ligand dissociation Ti(CH₃CH(CH₃)O)* → Ti* + CH₃CH(CH₃)O* on the mixed Si/Ti-terminated (0001) face of Ti₅Si₃ by rev-vdW-DF2 (remark: this method missed its lab check; the program warned about an electronic state) => activation barrier from the adsorbed reactant 0.68 eV
CHCN adsorbate on the Co/Si-terminated CoSi₂(110) facet by optB88-vdW//rev-vdW-DF2 (remark: the same calculation in rev-vdW-DF2 missed its lab check) => formation energy (against CH4(g), NH3(g) and H2(g)) 3.10 eV
bare (111)-oriented nickel surface, ordered monolayer of the alkyne C8H6 (R-C≡CH → RCC* + ½ H2, R = phenyl), Γ = 3.85 molecules nm⁻², 2/cell by rev-vdW-DF2 (remark: this kind of calculation missed its lab check; such changes were mostly too negative) => change in work function on coating -1.35 eV
bare (111)-oriented aluminum surface, ordered monolayer of the phosphonic acid C4H11O3P (R-PO(OH)2 → RPO3H* + ½ H2, R = butyl) by rev-vdW-DF2 (remark: not checked against measurements; a thicker slab binds a little more weakly; a small difference, which magnifies errors) => reaction energy per added molecule (on going from 3.63 to 4.15 per nm², negative if favourable) -2.9 eV, reaction energy per added molecule (on going from 4.15 to 4.84 per nm², negative if favourable) -2.1 eV
β-Ga₂O₃(010), hydroxylated, terminal OH 5.8 nm⁻², bridging OH 5.8 nm⁻², reaction O-H* + AlCl3 → O-AlCl2* + HCl (first ligand exchange), slab model with a 1.37 nm² lateral cell by transition-state theory on HSE06-D3(BJ)//r2SCAN+rVV10 (remark: r2SCAN+rVV10 missed its lab check on barriers; a lower path may exist; the products lie above the transition state; the saddle may be that of another motion) => log10 of the rate constant of crossing the barrier in s⁻¹ (from an intermediate, 100 °C) -0.7, log10 of the rate constant of crossing the barrier in s⁻¹ (from an intermediate, 200 °C) 2.4, log10 of the rate constant of crossing the barrier in s⁻¹ (from an intermediate, 300 °C) 4.5, log10 of the rate constant of crossing the barrier in s⁻¹ (from an intermediate, 400 °C) 5.9
Ge(100)-(2×1) with one OH and one H coadsorbed on each dimer in a non-alternating arrangement along the row, I atom (in HISi; bonded to Si) of reacted SiH2I2 (split into H3IO2Si (with H2O2 from the slab, with no bond to the surface), H (on Ge) and I (on Ge)), coverage 0.78 × 10¹⁴ cm⁻² by PBEsol ΔSCF on r2SCAN+rVV10 geometries (remark: its lab check passed, but had no case like this; other products may be lower) => core-level I 3d5/2 binding energy (from the vacuum level of the adsorbate-free surface, calibrated to one measured line) 624.83 eV
Zr at the coincidence interface of Rh(111) with N-terminated TiN(111), one solute atom per 1.00 nm², matched at 16:13 surface cells, rotated by 13.9°, TiN strained by -0.4% and -0.4% by RPBE (remark: the same calculation in r2SCAN missed its lab check; an idealized interface, with no sites tried inside the TiN) => Rice-Wang change in the work of separation per solute atom (negative if embrittling) (solute on the Rh fracture surface) 1.26 eV
intermediate in the aqueous cleavage of the Si-O bond of Si(OH)3-OC2H5 (a cluster model of deposited SiO2) by H3PO4, 3 further explicit waters, etchant at 1 mol/L, associative path; at this point: adduct by ωB97M-V/SMD//B3LYP-D4 => Si-O Wiberg bond order (bond to the leaving group) 0.34, intrinsic atomic orbital charge on the central Si 1.89 e, intrinsic atomic orbital charge on the leaving O -0.56 e
gaseous GaCl2(iPr-amd), name: dichloro(N,N'-diisopropylacetamidinato)gallium by G0W0@ωB97X-D3(BJ)//ωB97X-D3(BJ) (remark: not checked against measurements) => binding energy of occupied level 14 (counted from the highest, with levels of like energy grouped) 15.6 eV, binding energy of occupied level 15 (counted from the highest, with levels of like energy grouped) 16.0 eV, binding energy of occupied level 16 (counted from the highest, with levels of like energy grouped) 17.0 eV, binding energy of occupied level 17 (counted from the highest, with levels of like energy grouped) 17.4 eV, binding energy of occupied level 18 (counted from the highest, with levels of like energy grouped) 18.2 eV, binding energy of occupied level 19 (counted from the highest, with levels of like energy grouped) 19.3 eV
polar orthorhombic (Pca21) ZrO₂ with Sr on 3.12% of the cation sites and Nb on 6.25% of the cation sites, mechanically free, single Zr₂₉Nb₂SrO₆₄ SQS, monodomain, long axis as 1, polarization as 3, sign of P taken from the fluorite reference by r2SCAN+rVV10 (remark: not checked against measurements) => elastic constant C44 84 GPa, elastic constant C55 85 GPa, elastic constant C66 121 GPa
bare wurtzite ZnO(101̄0), ordered monolayer of the phosphonic acid C12H27O3P (R-PO(OH)2 → RPO3H* + H*, R = dodecyl, H* on a surface anion) by rev-vdW-DF2 (remark: not checked against measurements; a small difference, which magnifies errors) => reaction energy per added molecule (on going from 2.39 to 2.98 per nm², negative if favourable) -4.1 eV
fluorinated anatase TiO₂(101), with 5.2 terminal F and 5.2 bridging F per nm², C atom (bonded to 2 O and C) of intact adsorbed acetic acid, coverage 0.86 × 10¹⁴ cm⁻² by r2SCAN ΔSCF on r2SCAN+rVV10 geometries (remark: not checked against measurements) => initial-state part of the C 1s shift (relative to C bonded to 2 O and C in gaseous AcOH) 2.51 eV